Calculated properties

## BaTi$_2$O$_5$ (barium dititanate) [C2]
crystal optics for second-harmonic generation (r2SCAN's bands, shifted to HSE06's gap) results
shortest phase-matching SHG output wavelength: 542 nm
birefringence value (Δn) at λ = 1550 nm: 0.055
walk-off angle along the optimal phase-matching direction at 1550 nm: 1.5 deg